We ran r2SCAN on r2SCAN+rVV10 geometries on tantalum substituted on the hafnium site at the 180° domain wall on (100) in ferroelectric Pca2_1 HfO2 (tetragonal pattern reversed, polar layers in register, charge +1, defect at (0, 0, 0) in the non-polar parent cell, one defect per 51 Å² of wall, wall moving with O crossing the cation plane) (remark: not checked against measurements; a well on the path isn't counted; uncorrected for its images' field, which can attract the wall) and found that its energy barrier for the domain wall to step through the defect in the easier direction is 0.147 eV, its Eb (wall step through the defect, harder direction) is 0.220 eV, its ΔE_barrier for the DW to pass the defect, overall, easier direction is 0.166 eV and its overall migration barrier of the domain wall past the defect in the harder direction is 0.220 eV.
We ran HSE06 on r2SCAN+rVV10 geometries on H⁺ bonded to N at the 180° (21-30) domain wall in wurtzite AlN (IDB* model, kink interval 2½ cells, step mechanism: kink motion, charge: +1, wall area per defect: 123 Å²) (remark: not checked against measurements; a lower path may be missing; uncorrected for its images' field, which can attract the wall) and found that its energy barrier for the domain wall to step through the defect in the easier direction is 0.977 eV, its Eb (wall step through the defect, harder direction) is 0.978 eV, its ΔE_barrier for the DW to pass the defect, overall, easier direction is 2.037 eV and its overall migration barrier of the domain wall past the defect in the harder direction is 2.099 eV.